bare (100) face of TiN, reaction [C8H17O3P]H* + Ru(EtCp)2 → [C8H17O3P]Ru(EtCp)* + EtCpH (Ru(EtCp)2 = bis(ethylcyclopentadienyl)ruthenium) at a full inhibitor layer of octylphosphonic acid (bound by OctPO3H2 → PC8H18O3* + ½ H2; 5.0 per nm²), less one molecule per cell,, 1.78 nm² cell; r²SCAN+rVV10 (remark: not checked against measurements; a lower path may exist; from a constrained structure, not a true saddle); transition-state energy (relative to the separated reactants): 7.11 eV
W(110) (clean surface), reaction C11H26NSi* + H2O → C11H27NOSi + H* at a full inhibitor layer of (dimethylamino)dimethyl(octyl)silane (bound by SiMe2(nOct)(NMe2) → SiC11H26N* + CH3*; 1.3 per nm²), 1.48 nm² cell; optB88-vdW//r²SCAN+rVV10 (remark: r2SCAN+rVV10 missed its lab check on layers' densities and losses; crowded by its periodic images; the reference surface relaxed to a lower form); transition-state energy (relative to the separated reactants): 1.15 eV
amorphous SiO₂ surface with an OH density of 4.1 nm⁻², reaction O-[C3H9Si]* + TiI4 → O-TiI3* + [C3H9Si]I at a full inhibitor layer of (dimethylamino)trimethylsilane (bound by SiMe3(NMe2) + H* → SiC3H9* + C2H7N; 2.8 per nm²), less one molecule per cell,, 1.45 nm² cell; r²SCAN+rVV10 (remark: not checked against measurements; one patch of a glass that a learned potential made; the slab has a lower form); transition-state energy (relative to the separated reactants): 1.64 eV; activation barrier (from the adsorbed state): 2.20 eV; reaction energy (from the separated reactants to the adsorbed products): -0.05 eV; reaction energy (from the separated reactants to the separated products): -0.03 eV
amorphous HfO2 with 6.7 OH per nm², reaction O-H* + Hf(NMe2)4 → O-Hf(NMe2)3* + HNMe2 (Hf(NMe2)4 = tetrakis(dimethylamido)hafnium) at a full inhibitor layer of butyl(dimethylamino)dimethylsilane (bound by SiMe2(nBu)(NMe2) + H* → SiC6H15* + C2H7N; 2.5 per nm²), less one molecule per cell,, 1.19 nm² cell; r²SCAN+rVV10 (remark: not checked against measurements; one patch of a glass that a learned potential made); transition-state energy (relative to the separated reactants): -0.65 eV; activation barrier (from the adsorbed state): 0.04 eV; shift of the transition-state energy by the inhibitor (inhibited less uninhibited surface, each at its best site): 1.40 eV; reaction energy (from the separated reactants to the adsorbed products): -1.48 eV; reaction energy (from the separated reactants to the separated products): -1.21 eV
bare Ru(0001), reaction [C3H3N2]* + HfCl4 → Cl* + [C3H3N2]HfCl3* at a full inhibitor layer of imidazole (bound by imidazole → C3H3N2* + ½ H2; 4.4 per nm²), 1.57 nm² cell; rev-vdW-DF2//r²SCAN+rVV10 (remark: not checked against measurements; from a constrained structure, not a true saddle; the top may be a constrained point on the way into the layer); transition-state energy (relative to the separated reactants): -0.16 eV
bare Cu(111), reaction AlCl3 → AlCl2* + Cl* at a full inhibitor layer of aniline (bound by aniline → C6H6N* + ½ H2; 5.4 per nm²), 1.48 nm² cell; r²SCAN+rVV10 (remark: not checked against measurements; an inhibitor lifts off the surface, over an unknown barrier; includes a rearrangement of the surface; the top may be a constrained point on the way into the layer); transition-state energy (relative to the separated reactants): 0.02 eV; shift of the transition-state energy by the inhibitor (inhibited less uninhibited surface, each at its best site): 1.45 eV